binary-encounter-Bethe (BEB) theory on G0W0 levels//ωB97X-D3(BJ) predicts that gaseous WO2H (name: hydridodioxotungsten) (remark: not checked against measurements) has a total electron impact ionisation cross-section at 70 eV of 8.21 Å², a total electron impact ionisation cross-section at 100 eV of 8.23 Å², a total electron impact ionisation cross-section at 200 eV of 6.88 Å², a total electron impact ionisation cross-section at 500 eV of 4.23 Å² and a total electron impact ionisation cross-section at 1000 eV of 2.61 Å².
binary-encounter-Bethe (BEB) theory on Hartree-Fock orbitals with an ωB97M-V threshold predicts that gaseous ScEt2(OH) (name: diethyl(hydroxo)scandium) (remark: not checked against measurements) has a total electron impact ionisation cross-section at 70 eV of 16.9 Å², a total electron impact ionisation cross-section at 100 eV of 16.5 Å², a total electron impact ionisation cross-section at 200 eV of 13.2 Å², a total electron impact ionisation cross-section at 500 eV of 7.76 Å² and a total electron impact ionisation cross-section at 1000 eV of 4.71 Å².
binary-encounter-Bethe (BEB) theory on G0W0 levels//ωB97X-D3(BJ) predicts that gaseous SiH(SH) (name: hydrido(sulfanyl)silicon) (remark: not checked against measurements) has a total electron impact ionisation cross-section at 70 eV of 8.48 Å², a total electron impact ionisation cross-section at 100 eV of 7.76 Å², a total electron impact ionisation cross-section at 200 eV of 5.63 Å², a total electron impact ionisation cross-section at 500 eV of 3.08 Å² and a total electron impact ionisation cross-section at 1000 eV of 1.81 Å².
binary-encounter-Bethe (BEB) theory on G0W0 levels//ωB97X-D3(BJ) predicts that gaseous VO(OH) (name: hydroxooxovanadium) (remark: not checked against measurements) has a total electron impact ionisation cross-section at 70 eV of 7.92 Å², a total electron impact ionisation cross-section at 100 eV of 8.05 Å², a total electron impact ionisation cross-section at 200 eV of 6.92 Å², a total electron impact ionisation cross-section at 500 eV of 4.36 Å² and a total electron impact ionisation cross-section at 1000 eV of 2.73 Å².
binary-encounter-Bethe (BEB) theory on G0W0 levels//ωB97X-D3(BJ) gives gaseous MgH(OEt) (name: ethoxohydridomagnesium) (remark: not checked against measurements) a total electron impact ionisation cross-section at 70 eV of 11.3 Å², a total electron impact ionisation cross-section at 100 eV of 10.8 Å², a total electron impact ionisation cross-section at 200 eV of 8.47 Å², a total electron impact ionisation cross-section at 500 eV of 4.92 Å² and a total electron impact ionisation cross-section at 1000 eV of 2.97 Å².
binary-encounter-Bethe (BEB) theory on G0W0 levels//ωB97X-D3(BJ) gives gaseous CCl2I2 (name: dichlorodiiodomethane) (remark: not checked against measurements) a total electron impact ionisation cross-section at 70 eV of 19.3 Å², a total electron impact ionisation cross-section at 100 eV of 18.0 Å², a total electron impact ionisation cross-section at 200 eV of 13.4 Å², a total electron impact ionisation cross-section at 500 eV of 7.46 Å² and a total electron impact ionisation cross-section at 1000 eV of 4.43 Å².
binary-encounter-Bethe (BEB) theory on G0W0 levels//ωB97X-D3(BJ) predicts that gaseous EtCp (name: ethylcyclopentadienyl radical) (remark: not checked against measurements) has a total electron impact ionisation cross-section at 70 eV of 18.0 Å², a total electron impact ionisation cross-section at 100 eV of 17.3 Å², a total electron impact ionisation cross-section at 200 eV of 13.6 Å², a total electron impact ionisation cross-section at 500 eV of 7.88 Å² and a total electron impact ionisation cross-section at 1000 eV of 4.76 Å².
binary-encounter-Bethe (BEB) theory on Hartree-Fock orbitals with an ωB97M-V threshold predicts that gaseous MnEt(CO)5 (name: pentacarbonyl(ethyl)manganese) (remark: not checked against measurements; its ionization threshold is unsure) has a total electron impact ionisation cross-section at 70 eV of 20.9 Å², a total electron impact ionisation cross-section at 100 eV of 21.5 Å², a total electron impact ionisation cross-section at 200 eV of 18.5 Å², a total electron impact ionisation cross-section at 500 eV of 11.7 Å² and a total electron impact ionisation cross-section at 1000 eV of 7.28 Å².
binary-encounter-Bethe (BEB) theory on G0W0 levels//ωB97X-D3(BJ) gives gaseous BH2(NEt2) (name: (diethylamino)borane) (remark: not checked against measurements) a total electron impact ionisation cross-section at 70 eV of 16.5 Å², a total electron impact ionisation cross-section at 100 eV of 16.0 Å², a total electron impact ionisation cross-section at 200 eV of 12.6 Å², a total electron impact ionisation cross-section at 500 eV of 7.36 Å² and a total electron impact ionisation cross-section at 1000 eV of 4.45 Å².
binary-encounter-Bethe (BEB) theory on G0W0 levels//ωB97X-D3(BJ) gives gaseous Fe(CO)(NO)2 (name: carbonyldinitrosyliron) (remark: not checked against measurements; spin-contaminated) a total electron impact ionisation cross-section at 70 eV of 12.8 Å², a total electron impact ionisation cross-section at 100 eV of 13.3 Å², a total electron impact ionisation cross-section at 200 eV of 11.7 Å², a total electron impact ionisation cross-section at 500 eV of 7.60 Å² and a total electron impact ionisation cross-section at 1000 eV of 4.81 Å².
binary-encounter-Bethe (BEB) theory on G0W0 levels//ωB97X-D3(BJ) predicts that gaseous PMe2(OiPr) (name: isopropoxydimethylphosphine) (remark: not checked against measurements) has a total electron impact ionisation cross-section at 70 eV of 20.7 Å², a total electron impact ionisation cross-section at 100 eV of 20.0 Å², a total electron impact ionisation cross-section at 200 eV of 15.8 Å², a total electron impact ionisation cross-section at 500 eV of 9.18 Å² and a total electron impact ionisation cross-section at 1000 eV of 5.55 Å².
binary-encounter-Bethe (BEB) theory on G0W0 levels//ωB97X-D3(BJ) gives gaseous GaCl2(NEt2) (name: dichloro(diethylamido)gallium) (remark: not checked against measurements) a total electron impact ionisation cross-section at 70 eV of 23.1 Å², a total electron impact ionisation cross-section at 100 eV of 22.4 Å², a total electron impact ionisation cross-section at 200 eV of 17.9 Å², a total electron impact ionisation cross-section at 500 eV of 10.7 Å² and a total electron impact ionisation cross-section at 1000 eV of 6.60 Å².
binary-encounter-Bethe (BEB) theory on G0W0 levels//ωB97X-D3(BJ) predicts that gaseous Ru(OAc)3 (name: tris(acetato)ruthenium) (remark: not checked against measurements) has a total electron impact ionisation cross-section at 70 eV of 29.4 Å², a total electron impact ionisation cross-section at 100 eV of 29.6 Å², a total electron impact ionisation cross-section at 200 eV of 24.8 Å², a total electron impact ionisation cross-section at 500 eV of 15.2 Å² and a total electron impact ionisation cross-section at 1000 eV of 9.38 Å².
binary-encounter-Bethe (BEB) theory on G0W0 levels//ωB97X-D3(BJ) gives gaseous GaHEt2 (name: diethylhydridogallium) (remark: not checked against measurements) a total electron impact ionisation cross-section at 70 eV of 16.0 Å², a total electron impact ionisation cross-section at 100 eV of 15.5 Å², a total electron impact ionisation cross-section at 200 eV of 12.3 Å², a total electron impact ionisation cross-section at 500 eV of 7.42 Å² and a total electron impact ionisation cross-section at 1000 eV of 4.59 Å².
binary-encounter-Bethe (BEB) theory on G0W0 levels//ωB97X-D3(BJ) gives gaseous Al(SH) (name: (sulfanyl)aluminium) (remark: not checked against measurements) a total electron impact ionisation cross-section at 70 eV of 8.17 Å², a total electron impact ionisation cross-section at 100 eV of 7.36 Å², a total electron impact ionisation cross-section at 200 eV of 5.24 Å², a total electron impact ionisation cross-section at 500 eV of 2.83 Å² and a total electron impact ionisation cross-section at 1000 eV of 1.66 Å².
binary-encounter-Bethe (BEB) theory on G0W0 levels//ωB97X-D3(BJ) predicts that gaseous CdS (name: cadmium monosulfide) (remark: not checked against measurements) has a total electron impact ionisation cross-section at 70 eV of 10.0 Å², a total electron impact ionisation cross-section at 100 eV of 9.38 Å², a total electron impact ionisation cross-section at 200 eV of 7.25 Å², a total electron impact ionisation cross-section at 500 eV of 4.27 Å² and a total electron impact ionisation cross-section at 1000 eV of 2.60 Å².
binary-encounter-Bethe (BEB) theory on G0W0 levels//ωB97X-D3(BJ) gives gaseous Sb(NEtMe)2(OH) (name: bis(ethylmethylamido)(hydroxo)antimony) (remark: not checked against measurements) a total electron impact ionisation cross-section at 70 eV of 29.5 Å², a total electron impact ionisation cross-section at 100 eV of 28.7 Å², a total electron impact ionisation cross-section at 200 eV of 22.6 Å², a total electron impact ionisation cross-section at 500 eV of 13.2 Å² and a total electron impact ionisation cross-section at 1000 eV of 7.98 Å².
binary-encounter-Bethe (BEB) theory on G0W0 levels//ωB97X-D3(BJ) gives gaseous PFCl (name: chlorofluorophosphorus) (remark: not checked against measurements) a total electron impact ionisation cross-section at 70 eV of 7.55 Å², a total electron impact ionisation cross-section at 100 eV of 7.40 Å², a total electron impact ionisation cross-section at 200 eV of 5.95 Å², a total electron impact ionisation cross-section at 500 eV of 3.53 Å² and a total electron impact ionisation cross-section at 1000 eV of 2.15 Å².
binary-encounter-Bethe (BEB) theory on G0W0 levels//ωB97X-D3(BJ) gives gaseous ReBr3 (name: rhenium tribromide) (remark: not checked against measurements) a total electron impact ionisation cross-section at 70 eV of 18.4 Å², a total electron impact ionisation cross-section at 100 eV of 17.3 Å², a total electron impact ionisation cross-section at 200 eV of 13.1 Å², a total electron impact ionisation cross-section at 500 eV of 7.38 Å² and a total electron impact ionisation cross-section at 1000 eV of 4.41 Å².
binary-encounter-Bethe (BEB) theory on G0W0 levels//ωB97X-D3(BJ) gives gaseous AlMe3(AsH3) (name: (arsine)trimethylaluminium) (remark: not checked against measurements) a total electron impact ionisation cross-section at 70 eV of 19.0 Å², a total electron impact ionisation cross-section at 100 eV of 17.8 Å², a total electron impact ionisation cross-section at 200 eV of 13.4 Å², a total electron impact ionisation cross-section at 500 eV of 7.56 Å² and a total electron impact ionisation cross-section at 1000 eV of 4.50 Å².
binary-encounter-Bethe (BEB) theory on G0W0 levels//ωB97X-D3(BJ) gives gaseous MoCl5(NMe3) (name: pentachloro(trimethylamine)molybdenum) (remark: not checked against measurements) a total electron impact ionisation cross-section at 70 eV of 34.3 Å², a total electron impact ionisation cross-section at 100 eV of 33.0 Å², a total electron impact ionisation cross-section at 200 eV of 25.7 Å², a total electron impact ionisation cross-section at 500 eV of 14.8 Å² and a total electron impact ionisation cross-section at 1000 eV of 8.90 Å².
binary-encounter-Bethe (BEB) theory on G0W0 levels//ωB97X-D3(BJ) predicts that gaseous SCl3 (name: sulfur trichloride) (remark: not checked against measurements) has a total electron impact ionisation cross-section at 70 eV of 14.1 Å², a total electron impact ionisation cross-section at 100 eV of 13.4 Å², a total electron impact ionisation cross-section at 200 eV of 10.2 Å², a total electron impact ionisation cross-section at 500 eV of 5.78 Å² and a total electron impact ionisation cross-section at 1000 eV of 3.45 Å².
binary-encounter-Bethe (BEB) theory on G0W0 levels//ωB97X-D3(BJ) gives gaseous Co(SiCl3)(CO)2 (name: dicarbonyl(trichlorosilyl)cobalt) (remark: not checked against measurements; a ground state's spin is unsure) a total electron impact ionisation cross-section at 70 eV of 22.0 Å², a total electron impact ionisation cross-section at 100 eV of 22.0 Å², a total electron impact ionisation cross-section at 200 eV of 18.3 Å², a total electron impact ionisation cross-section at 500 eV of 11.2 Å² and a total electron impact ionisation cross-section at 1000 eV of 6.97 Å².
binary-encounter-Bethe (BEB) theory on G0W0 levels//ωB97X-D3(BJ) gives gaseous Sn(SMe)4 (name: tetrakis(methanethiolato)tin) (remark: not checked against measurements) a total electron impact ionisation cross-section at 70 eV of 33.1 Å², a total electron impact ionisation cross-section at 100 eV of 31.0 Å², a total electron impact ionisation cross-section at 200 eV of 23.3 Å², a total electron impact ionisation cross-section at 500 eV of 13.1 Å² and a total electron impact ionisation cross-section at 1000 eV of 7.78 Å².
binary-encounter-Bethe (BEB) theory on G0W0 levels//ωB97X-D3(BJ) predicts that gaseous SiMeF2 (name: difluoro(methyl)silicon) (remark: not checked against measurements) has a total electron impact ionisation cross-section at 70 eV of 7.73 Å², a total electron impact ionisation cross-section at 100 eV of 7.86 Å², a total electron impact ionisation cross-section at 200 eV of 6.68 Å², a total electron impact ionisation cross-section at 500 eV of 4.15 Å² and a total electron impact ionisation cross-section at 1000 eV of 2.57 Å².